Simulation summary

Calculations on interstitial O near the Al$_2$O$_3$/Al$_{0.25}$Ga$_{0.75}$N(0001) interface (0.9 Å into the amorphous Al2O3 from interface 1, the Ga face, (0001), of Al0.25Ga0.75N against Al2O3, bonded to 3 Al at charge +1, bonded to 3 Al at charge -2) with HSE06 (remark: one site in one model; the defect moves or rebonds away from this site; this method missed its lab check) yield an effective correlation energy U for defect charge q = -1 of -0.57 eV.
With TASK, we obtain for V_O near the HfO$_2$/Ge(001) interface (0.2 Å into the amorphous HfO2 from interface 2, the lower (001) face of Ge against HfO2, at a site bonded to 2 Ge + 1 Hf) (remark: one site in one model; includes a wider rearrangement of the stack; the carrier is trapped on other atoms nearby; the same calculation in HSE06 missed its lab check) an effective correlation energy U for defect charge q = 0 of 3.13 eV.
With HISS, we obtain for a near-interface V_Ga for SiO$_2$ on polar-face Al$_{0.25}$Ga$_{0.75}$N (3.9 Å into the Al0.25Ga0.75N from interface 2, the N face, (000-1), of Al0.25Ga0.75N against SiO2, at a site bonded to 4 N) (remark: one site in one model; the defect moves or rebonds away from this site; not converged with the cell's size; a broken-symmetry spin state; the same calculation in HSE06 missed its lab check) an effective correlation energy U for defect charge q = +2 of 0.38 eV.
With r²SCAN, we obtain for vacant O site near the boundary between non-crystalline La$_2$O$_3$ and non-crystalline HfO$_2$ (5.4 Å into the amorphous HfO2 from interface 1, at a site bonded to 3 Hf) (remark: one site in one model; the carrier is trapped on other atoms nearby; the same calculation in HSE06 missed its lab check) an effective correlation energy U for defect charge q = -1 of -0.57 eV.
With HISS, we obtain for a threefold-coordinated Ga with a dangling bond, bonded to two Sb and one O, near the interface of Al$_2$O$_3$ on the Ga-terminated GaSb(001) surface (0.0 Å into the GaSb from interface 1, the upper cation-terminated (001) face of GaSb against Al2O3) (remark: one site in one model; the same calculation in HSE06 failed its lab check on Si and SiC) an effective correlation energy U for defect charge q = 0 of -0.19 eV.
Calculations on a single O vacancy in the near-interface region of an amorphous SiO$_2$/($\bar{2}$01)-oriented β-Ga$_2$O$_3$ structure (6.1 Å into the β-Ga2O3 from interface 2, at a site bonded to 4 Ga) with TASK (remark: one site in one model; not converged with the cell's size; an unsure charge correction; the same calculation in HSE06 missed its lab check) yield an effective correlation energy U for defect charge q = +1 of -1.01 eV.
Calculations on V_As near the interface of coherently strained In$_{0.5}$Al$_{0.5}$As on In$_{0.5}$Ga$_{0.5}$As(001) (3.7 Å into the In0.5Ga0.5As from interface 1, at a site bonded to 2 Ga + 2 In) with TASK (remark: one site in one model; not converged with the cell's size; the same calculation in HSE06 missed its lab check) yield an effective correlation energy U for defect charge q = 0 of 0.02 eV and an effective correlation energy U for defect charge q = -1 of 0.43 eV.
With TASK, we obtain for N on Si's site near the interface of SiO2 on the polar faces of 4H-SiC (0.6 Å into the 4H-SiC from interface 2, the C face, (000-1), of 4H-SiC against SiO2, at a site bonded to 4 C) (remark: one site in one model; includes a wider rearrangement of the stack; the same calculation in HSE06 missed its lab check) an effective correlation energy U for defect charge q = 0 of 0.47 eV, an effective correlation energy U for defect charge q = -1 of 1.96 eV and an effective correlation energy U for defect charge q = -2 of -0.36 eV.
With TASK, we obtain for a P vacancy near the HfO$_2$/In-terminated InP(001) interface (2.0 Å into the InP from interface 2, the lower cation-terminated (001) face of InP against HfO2, at a site bonded to 4 In) (remark: one site in one model; the defect moves or rebonds away from this site; includes a wider rearrangement of the stack; not converged with the cell's size; the same calculation in HSE06 missed its lab check) an effective correlation energy U for defect charge q = -2 of -0.17 eV and an effective correlation energy U for defect charge q = -3 of 0.69 eV.
With DD-PBE0, we obtain for one N atom replacing one O atom in a-InGaZnO$_4$ (at an O site originally bonded to Ga at 1.92 Å, Zn at 2.00 Å, Ga at 2.11 Å, In at 2.25 Å) (remark: a learned potential made the glass; not checked against measurements, and a related check on crystals missed; a single hole may be bound too weakly; one site in one model; includes a lasting rearrangement of the glass) an effective correlation energy U_eff of -0.71 eV.
Calculations on Ga-on-Si substitution near the SiO$_2$/polar GaN interfaces (2.0 Å into the amorphous SiO2 from interface 2, the N face, (000-1), of GaN against SiO2, at a site bonded to 1 N + 3 O) with HSE06 (remark: one site in one model; involves a charge at which the stack's own anions bond to each other; this method missed its lab check) yield an effective correlation energy U for defect charge q = 0 of 0.70 eV.
With HISS, we obtain for H_i near the h-BN/1L-WSe$_2$ interface (3.3 Å into the h-BN from interface 2, bonded to 1 N at charge +1, bonded to 2 B at charge -1) (remark: one site in one model; includes a wider rearrangement of the stack; not converged with the cell's size; the same calculation in HSE06 missed its lab check) an effective correlation energy U for defect charge q = 0 of -1.66 eV.
With TASK, we obtain for O_i point defect near the interface of a-HfO$_2$ on a-In$_2$O$_3$ (2.5 Å into the amorphous HfO2 from interface 1, bonded to 2 Hf + 1 O at charge +2, bonded to 3 Hf at charge -2) (remark: one site in one model; the defect moves or rebonds away from this site; the same calculation in HSE06 missed its lab check) an effective correlation energy U for defect charge q = 0 of 0.73 eV.
With HSE06+D3(BJ), we obtain for sulfur on the oxygen site near the a-HfO$_2$/1L-MoS$_2$ interface (6.0 Å into the amorphous HfO2 from interface 1, at a site bonded to 3 Hf) (remark: one site in one model; this method missed its lab check) an effective correlation energy U for defect charge q = +1 of -1.21 eV.
Calculations on a Si vacancy near the Ge/Si(001) interface with the Ge pseudomorphic (7.5 Å into the Si from interface 1, at a site bonded to 4 Si) with HISS (remark: one site in one model; the same calculation in HSE06 missed its lab check) yield an effective correlation energy U for defect charge q = -1 of 0.30 eV.
Calculations on substitutional C on the Si site near the Al$_2$O$_3$/4H-SiC(0001) interface (3.4 Å into the 4H-SiC from interface 1, the Si face, (0001), of 4H-SiC against Al2O3, at a site bonded to 4 C) with HISS (remark: one site in one model; the same calculation in HSE06 missed its lab check) yield an effective correlation energy U for defect charge q = 0 of 4.02 eV and an effective correlation energy U for defect charge q = -1 of -0.39 eV.
With r²SCAN, we obtain for an As vacancy near the interface of pseudomorphic Al0.25Ga0.75As on GaAs(001) (5.0 Å into the Al0.25Ga0.75As from interface 1, at a site bonded to 1 Al + 3 Ga) (remark: one site in one model; the same calculation in HSE06 missed its lab check) an effective correlation energy U for defect charge q = +2 of -0.26 eV.
Calculations on As replacing Ga near the interface between pseudomorphic In$_{0.5}$Ga$_{0.5}$As and the InP(001) substrate (8.1 Å into the In0.5Ga0.5As from interface 1, at a site bonded to 4 As) with HISS (remark: one site in one model; the same calculation in HSE06 missed its lab check) yield an effective correlation energy U for defect charge q = +1 of 0.32 eV.
With HSE06, we obtain for a Ga-site vacancy close to the HfO$_2$/GaAs(110) interface (3.3 Å into the GaAs from interface 2, the lower (110) face of GaAs against HfO2, at a site bonded to 4 As) (remark: one site in one model; a broken-symmetry spin state; this method missed its lab check) an effective correlation energy U for defect charge q = -1 of 0.19 eV and an effective correlation energy U for defect charge q = -2 of 0.31 eV.
Calculations on interstitial H near the interface of SiO2 on relaxed Si0.25Ge0.75(001) (8.6 Å into the Si0.25Ge0.75 from interface 1, bonded to 1 Ge + 1 Si at charge +1, bonded to 1 Si at charge -1) with HSE06 (remark: one site in one model; this method missed its lab check) yield an effective correlation energy U for defect charge q = 0 of -0.49 eV.
With HSE06, we obtain for a Si vacancy near the interface of Si3N4 on Si(111) (3.7 Å into the Si from interface 1, at a site bonded to 4 Si) (remark: one site in one model; the defect moves or rebonds away from this site; this method missed its lab check) an effective correlation energy U for defect charge q = +1 of -0.91 eV, an effective correlation energy U for defect charge q = 0 of 1.66 eV and an effective correlation energy U for defect charge q = -1 of 0.52 eV.
Calculations on V_Al near the interface of coherently strained Al$_{0.5}$Ga$_{0.5}$N on GaN(0001) (4.1 Å into the Al0.5Ga0.5N from interface 1, the Ga face, (0001), of GaN against Al0.5Ga0.5N, at a site bonded to 4 N) with HSE06 (remark: one site in one model; the defect moves or rebonds away from this site; not converged with the cell's size; this method missed its lab check) yield an effective correlation energy U for defect charge q = +3 of 1.03 eV.
Calculations on O_i point defect near the interface of a-Al$_2$O$_3$ on a-InGa$_3$Zn$_2$O$_8$ (0.8 Å into the amorphous InGa3Zn2O8 from interface 1, bonded to 1 O + 1 Zn at charge +1, bonded to 1 Al + 1 Ga + 1 Zn at charge -2) with TASK (remark: one site in one model; includes a wider rearrangement of the stack; the defect moves or rebonds away from this site; its depth differs with its charge; the same calculation in HSE06 missed its lab check) yield an effective correlation energy U for defect charge q = 0 of 0.80 eV.
With HSE06, we obtain for N substituting for O near the interface of Al$_2$O$_3$ on GaN(0001) (1.8 Å into the amorphous Al2O3 from interface 2, the N face, (000-1), of GaN against Al2O3, at a site bonded to 3 Al) (remark: one site in one model; a lower electronic state wasn't relaxed; includes a wider rearrangement of the stack; this method missed its lab check) an effective correlation energy U for defect charge q = +2 of 0.97 eV.